Simulation summary

- gas-phase reaction Ti(OEt)4 + H2O → Ti(OH)(OEt)3 + EtOH: CCSD(T)//PBE0-D3(BJ) (remark: not checked against measurements; the saddle lies below the separated products; the barrier from the reactants' complex may be much higher) single-step enthalpy of the transition state relative to separated reactants at 298 K 7.3 kJ/mol
- Si (elemental silicon), interstitial Ni adjacent to a substitutional Al impurity, charge 0, spin 1/2, about Cs symmetry, nucleus: Si with 4 Si at 2.34 to 2.36 Å, 4.51 Å from the atom with the most spin, mean of 2 alike: r²SCAN on HSE06 geometries (remark: the isotropic part lacks core polarization) ²⁹Si isotropic hf coupling (A$_{xx}$ + A$_{yy}$ + A$_{zz}$)/3 -14.6 MHz, A$_{dip}$(²⁹Si) (A∥ = A$_{iso}$ + 2A_dip) -3.39 MHz
- the reaction NH3* + F* → NH2* + HF* on Al-terminated Al3Ti(110): harmonic transition-state theory on optB88-vdW//rev-vdW-DF2 (remark: the same calculation in rev-vdW-DF2 missed its lab check on barriers) log10 of the reverse rate constant in s⁻¹ at 300 °C, per site at unit coverages 7.9
- AcBbA BcCaB-stacked bilayer In$_{2}$S$_{3}$ (α-In$_{2}$Se$_{3}$ structure) with the tetrahedral sides facing each other, site letters run upward, cations lowercase and anions uppercase, external field D/ε0 measured along the upward surface normal, nuclei fixed: HSE06 on r²SCAN+rVV10 geometries (remark: not checked against measurements) electronic contribution to the vertical polarizability per unit area over ε_0 (field derivative of the potential step) 15.21 angstrom
- La$_{4}$Pb$_{3}$ in #220, geometry optimized at the r²SCAN level: r²SCAN + Boltzmann transport with a constant relaxation time (remark: this method missed its lab check on Hall coefficients for a constant mean free path; its Fermi surface is small, so slight doping could change this greatly; it has a gap, or nearly one, in some functional, so may be no metal; the mean Hall coefficient's sign depends on the scattering that is assumed) weak-field ordinary Hall coefficient at 295 K 560 ×10⁻¹⁰ m³/C
- antiferrodistortive strontium titanium trioxide, Ti-site vacancy, charge -4, atom: O with 1 Ti at 1.78 Å and 4 Sr at 2.58 to 2.66 Å, 2.1 Å from the defect: PBEsol ΔSCF on r²SCAN geometries (remark: such values missed their lab check) oxygen 1s core-electron binding energy minus its value at the same site in the defect-free lattice -0.47 eV, O 1s core-level binding energy shift relative to the average over O sites in the perfect crystal -0.46 eV
- ZnO (zinc monoxide), interstitial Li adjacent to Cu replacing Zn, lowest-energy configuration for each charge state: HSE06 (remark: not checked against measurements) lowest principal value of the force dipole tensor at defect charge q = 0 (positive when it dilates the crystal) 6.2 eV, second-largest principal component of the elastic dipole tensor for charge state 0 (positive if the defect expands the lattice) 6.3 eV, largest principal value of the elastic dipole tensor in charge state 0 (positive for lattice expansion) 10.3 eV
- thermal ALD of Mo on Mo(110) from Mo((CH3)3CN)2(N(CH3)2)2, then Al(CH3)3, doses: 10 Pa for 2 s then 100 Pa for 10 s, with 5 s purges: a mean-field microkinetic model on r²SCAN+rVV10//rev-vdW-DF2 (worse than guessing on published processes) (remark: this model missed its lab check; the model has no sink for the precursor's carbon, so any that stays limits growth; saturation is unsure, as dense layers rebuild the surface; no growth of Mo, with solid C favoured; that may be false, as this functional puts deposition too far uphill) net growth per cycle of molybdenum at a deposition temperature of 100 °C 0.00 atoms/nm², net growth per cycle of molybdenum at a deposition temperature of 200 °C 0.00 atoms/nm², net growth per cycle of molybdenum at a deposition temperature of 300 °C 0.00 atoms/nm²
- Cu$_{2}$O(100) with bridging OH at an areal density of 5.6/nm², standing in for copper's native oxide, reaction [C2H3O2]* + Ru(EtCp)2 → EtCp* + [C2H3O2]Ru(EtCp)* (Ru(EtCp)2 = bis(ethylcyclopentadienyl)ruthenium) at a full inhibitor layer of acetic acid (bound by AcOH + OH* → C2H3O2* + H2O; 5.6 per nm²), cell footprint 1.43 nm²: r²SCAN+rVV10 (remark: not checked against measurements; a surface atom is drawn up, over an unknown barrier) reaction energy with the products still adsorbed, referenced to the separated reactants 3.33 eV
- amorphous InGaZnO_x (In/Ga/Zn molar ratio 4/1/1), O atom (bonded to 4 In at 2.06 to 2.28 Å), quenched sample no. 2, free of defects: r²SCAN with semicore states (remark: such values missed their lab check; a learned potential made the glass; the sign means little, as η is near 1) ¹⁷O quadrupolar coupling constant C_Q 2.46 MHz
- α-quartz silicon(IV) oxide in #154, Zn replacing Si, total magnetic moment 1 μB for q = +1 and 0 μB for q = 0, metastable configuration at q = +1: r²SCAN (remark: it has rearranged away from the named sites; the same atoms are lower as another defect; the spin is unsure; one vibration describes it poorly; such values missed their lab check) effective phonon energy ħΩ in charge state +1, along the +1/0 configuration coordinate 15 meV, Huang-Rhys parameter for charge state 0, from the relaxed geometry of charge state +1 49, effective phonon energy ħΩ in charge state 0, along the +1/0 configuration coordinate 14 meV, 0 K emission peak width (FWHM) for capture of a CBM electron by the +1 charge state 0.51 eV
- STHs (O-O peroxide defect, q = +2) in a-In-Ga-O (In/Ga = 2/1), within a few Å of a VBM O site, initial bond lengths: O–Ga 1.81 Å, O–In 2.08 and 2.14 Å: HSE06 (remark: a learned potential made the glass; not checked against measurements, and a related check on crystals missed; a single hole may be bound too weakly; one site in one model) effective U of the defect -1.14 eV
- unimolecular decomposition of isolated Rh(OH)⁺ to OH and Rh⁺: ωB97M-V//ωB97X-D3(BJ) (remark: not checked against measurements; a ground state's spin is unsure; an atom's spin-orbit lowering may be too small) energy of dissociation at 0 K 1.90 eV
- InGaZnO4 in P2/m, P on O's site, with its cations ordered, on the O site with 2 Ga + 2 Zn neighbours at a mean 2.03 Å, net spin 1 μB at charge +2 and 0 μB at charge +1: HSE06 + one-dimensional multiphonon theory (remark: one charge is never the lowest (negative U); other routes probably dominate; such values missed their lab check badly, and real capture can be far faster) direct non-radiative multiphonon capture cross-section for electrons at room temperature, defect initially in charge state +2 1.4e-16 cm², direct non-radiative multiphonon capture cross-section for electrons at 150 K, defect initially in charge state +2 8.4e-17 cm², direct non-radiative multiphonon capture cross-section for electrons at 450 K, defect initially in charge state +2 2.1e-16 cm², direct multiphonon electron capture coefficient at room temperature for the defect in charge state +2 3.4e-09 cm³/s, local Arrhenius activation energy of the electron-capture cross-section σ$_{n}$ at about 300 K, trap charge +2 before capture 0.03 eV
- TiPt$_{8}$ in #139, geometry optimized at the r²SCAN level: HSE06 + Boltzmann transport with a constant mean free path (remark: not checked against measurements) transverse orbital magnetoresistance Δρ/ρ at Bλ = 100 T nm (averaged over three axes) 3.1 %, transverse orbital magnetoresistance Δρ/ρ at Bλ = 1000 T nm (averaged over three axes) 59 %, orbital contribution to the longitudinal magnetoresistance at Bλ = 100 T nm, averaged over x, y and z 1.3 %, orbital contribution to the longitudinal magnetoresistance at Bλ = 1000 T nm, averaged over x, y and z 16 %
- H interstitial in 4:2:3 (In:Ga:Zn) amorphous In-Ga-Zn oxide, sample #5, 168 atoms: HSE06 (relaxed in HSE06) (remark: a learned potential made the glass; the activation energy is too high, to judge by measurements; the highest saddle's energy is only estimated) long-range E$_{m}$ from the lowest-energy site in the +1 charge state 1.56 eV
- reaction SiC* → C* + Si* on Al-terminated θ-CuAl2(001): r²SCAN+rVV10//rev-vdW-DF2 (remark: not checked against measurements) ΔE of reaction with adsorbates at infinite separation -0.43 eV
- wurtzite AlN with B on 4.17% of the cation sites, (0001) film at 0% biaxial strain, one quasi-random Al46B2N48 cell: r²SCAN+rVV10 volume per cation 20.32 Å3, c/a axial ratio 1.603, u$_{avg}$ (wurtzite internal parameter) 0.3814, mean in-plane stress (tensile positive) 0.0 GPa
- gas-phase dissociative ionization e⁻ + NbO(OMe) → NbO + OCH3⁺ (rearranged) + 2 e⁻: B2GP-PLYP-D3(BJ)//ωB97X-D3(BJ) (remark: not checked against measurements) thermochemical threshold at 0 K 11.44 eV
- wurtzite GaN with Y on 33.3% of the cation sites, stress-free, one quasi-random Ga32Y16N48 cell, single domain: r²SCAN (remark: not checked against measurements) elastic constant C$_{11}$ 233 GPa, elastic constant C$_{12}$ 124 GPa, elastic constant C$_{13}$ 115 GPa, elastic constant C$_{33}$ 214 GPa, elastic constant C$_{44}$ 63 GPa
- otherwise H-covered Si(001)-2×1, reaction SiHCl3(g) → SiHCl2* + Cl* (dissociative adsorption; SiHCl2 goes to the Ge atom and Cl to the Si atom) at neighbouring atoms of two dimers in one row (bare Si and bare Ge), 2.36 nm² cell: transition-state theory on RPBE//r²SCAN+rVV10 (remark: r2SCAN+rVV10 missed its lab check on barriers) log rate (base 10, s⁻¹ per free site) with the gas at 1 Torr as the initial state, at 400 °C -2.6, log rate (base 10, s⁻¹ per free site) with the gas at 1 Torr as the initial state, at 600 °C -1.6, log rate (base 10, s⁻¹ per free site) with the gas at 1 Torr as the initial state, at 800 °C -1.0, log rate (base 10, s⁻¹ per free site) with the gas at 1 Torr as the initial state, at 1000 °C -0.5
- HBr-covered AlN(10$\bar{1}$0) (9.7 HBr/nm², initially bare), removal of one surface atom as NH3(g), simulation cell with a 0.93 nm² cross-section parallel to the surface: HSE06//r²SCAN+rVV10 (remark: not checked against measurements; a rebuilt layer, which a real surface needn't reach; an upper bound) removal energy at the easiest site found, with any ligands taken from the surface 2.99 eV
- Ni$_{2}$Si (dinickel silicide) in #62, interstitial O, O absorbed from O$_{2}$ gas into its preferred site, coordinated to 2 Si and 4 Ni: r²SCAN+rVV10 on rescaled r²SCAN geometries (remark: not checked against measurements) dissolution energy neglecting zero-point vibrations -0.01 eV, solution energy including r2SCAN zero-point energy 0.00 eV
- HfF4(100), reaction Hf* + 4 F* + 4 HI(g) → Hf vacancy + HfI4(g) + 4 HF(g) at a top Hf atom (originally bonded to 6 F), 1.52 nm² cell: RPBE//r²SCAN+rVV10 (remark: r2SCAN+rVV10 missed its lab check on which materials etch) net reaction energy per atom removed 2.28 eV